| compound | symmetry | functional | result | experimental value |
|---|---|---|---|---|
| orthorhombic KCsTe | No. 61 | hybrid DFT (HSE06) | computed least direct gap 2.81 eV; computed band gap with spin-orbit coupling 2.62 eV | - |
| K2PbSnTe4 | I-42m | hybrid DFT (HSE06) | computed least direct gap 1.82 eV | - |
| CsFe(CO3)2 | R-3 | r²SCANh | computed least direct gap 3.12 eV; density 3.67 g/cm³ | - |
| NiMnFe2O6 | R3 | r²SCAN+U | computed least direct gap 1.65 eV | - |
| UOCl | P4/nmm | r²SCAN+U | computed least direct gap 2.04 eV | - |
| tetragonal PdCs2I4Br2 | No. 139 | hybrid DFT (HSE06) | computed least direct gap 0.46 eV | - |
| tetragonal CoCsO2 | No. 122 | r²SCAN+rVV10 | computed least direct gap 0.33 eV | - |
| monoclinic LiSbO3 | No. 15 | hybrid DFT (HSE06) | computed least direct gap 4.88 eV | - |
| tetragonal TiCaSrO4 | No. 129 | hybrid DFT (HSE06) | computed least direct gap 3.73 eV | - |
| monoclinic CoLiF4 | No. 9 | r²SCAN+U | computed least direct gap 2.36 eV | - |
| triclinic Sn2TlRbF6 | No. 1 | hybrid DFT (HSE06) | computed least direct gap 4.49 eV | - |
| GdCl3 | P63/mmc | hybrid DFT (HSE06) | computed least direct gap 4.60 eV | - |
| defect chalcopyrite Al2CdS4 | - | hybrid DFT (HSE06) | computed least direct gap 3.95 eV; density 3.03 g/cm³; energy above competing phases -34 meV/atom | band gap 4.2 eV (tetragonal, approximate), density 3.06 g/cm³ (thiogallate) |
| cubic Cr4FeCuSe8 | No. 216 | DFT (r2SCAN) | computed least direct gap 0.64 eV | - |
| cubic Hg3OCl | No. 199 | hybrid DFT (HSE06) | computed least direct gap 1.57 eV | - |
| triclinic KSbSeS | No. 1 | hybrid DFT (HSE06) | computed least direct gap 1.85 eV | - |
| tetragonal In2MgS4 | No. 82 | DFT-PBE | computed least direct gap 1.93 eV | - |
| tetragonal P3BrCl14 | No. 87 | r²SCAN+rVV10 | computed least direct gap 2.23 eV | - |
| trigonal CaSiF6 | No. 149 | hybrid DFT (HSE06) | computed least direct gap 10.26 eV | - |
| spinel In2CdSe4 | - | hybrid DFT (HSE06) | computed least direct gap 1.28 eV | In2CdSe4 (β): smallest direct gap 1.49 eV (300 K, absorption) |
| cubic NiAgKF6 | No. 216 | hybrid DFT (HSE06) | computed least direct gap 2.64 eV | - |
| Hg3AsSe4Cl | P63mc | hybrid DFT (HSE06) | computed least direct gap 2.28 eV; computed band gap with spin-orbit coupling 1.86 eV | - |
| cubic Li4Ge | No. 198 | DFT (r2SCAN) | computed least direct gap 0.65 eV | - |
| tetragonal ZnLiCsO2 | No. 119 | hybrid DFT (HSE06) | computed least direct gap 4.20 eV | - |